We ran hybrid DFT (HSE06) on Cu2V3Sb(PO4)6 in P1 and found that its computed lowest direct bandgap is 0.27 eV.
We ran hybrid DFT (HSE06) on KLiCoCl4 in P21/m and found that its computed lowest direct bandgap is 4.63 eV.
When Rb2SmYTe4 in P2/m, #10 is calculated with r2SCAN+rVV10 (remark: 4f levels left out), the computed lowest direct bandgap is 1.57 eV, the computed electronic band gap Eg with SOC included is 1.27 eV and the computed smallest same-k valence-to-conduction gap with SOC is 1.27 eV.
When TlMoOI4 in C2, #5 is calculated with r2SCAN+U+rVV10, the computed lowest direct bandgap is 0.77 eV and the computed electronic band gap Eg with SOC included is 0.56 eV.
We ran hybrid DFT (HSE06) on SiCl2 in C2/c and found that its computed lowest direct bandgap is 3.59 eV and its computed electronic band gap Eg with SOC included is 3.58 eV.
We ran hybrid DFT (HSE06) on Li2MnCl6 in P21/c, #14 and found that its computed lowest direct bandgap is 2.16 eV.
When PbScO(AsO4) in C2/c, #15 is calculated with hybrid DFT (HSE06), the computed lowest direct bandgap is 4.78 eV, the computed electronic band gap Eg with SOC included is 4.36 eV and the computed smallest same-k valence-to-conduction gap with SOC is 4.56 eV.
When BaLu2CoO5 in Pnma, #62 is calculated with hybrid DFT (HSE06), the computed lowest direct bandgap is 3.92 eV.
We ran hybrid DFT (HSE06) on Ho4RuBr5 in P42/nnm, #134 (remark: 4f levels left out) and found that its computed lowest direct bandgap is 0.87 eV.
We ran GW (G0W0@r2SCAN) on ZnSnSbP in Cc and found that its computed lowest direct bandgap is 0.89 eV, its quasi-particle pole strength at the valence band top is 0.76, its quasi-particle pole strength at the conduction band bottom is 0.77, its computed electronic band gap Eg with SOC included is 0.83 eV and its computed smallest same-k valence-to-conduction gap with SOC is 0.83 eV.
We ran hybrid DFT (HSE06) on RbTcO2F4 in P-421m and found that its computed lowest direct bandgap is 4.25 eV and its computed electronic band gap Eg with SOC included is 4.22 eV.
When Li4RhSbO6 in C2, #5 is calculated with DFT (r2SCAN), the computed lowest direct bandgap is 2.67 eV and the computed electronic band gap Eg with SOC included is 2.62 eV.
We ran hybrid DFT (HSE06) on Li5Ni7O12 in C2, #5 and found that its computed lowest direct bandgap is 1.92 eV.
When Ca3Cu2Zn2P4 in P-3m1, #164 is calculated with hybrid DFT (HSE06), the computed lowest direct bandgap is 1.13 eV and the computed electronic band gap Eg with SOC included is 0.64 eV.
When RhO(OH) in Pmn21, #31 is calculated with hybrid DFT (HSE06), the computed lowest direct bandgap is 3.24 eV and the computed electronic band gap Eg with SOC included is 2.78 eV.
When BaZnAsH in P3m1, #156 is calculated with DFT (r2SCAN), the computed lowest direct bandgap is 1.57 eV.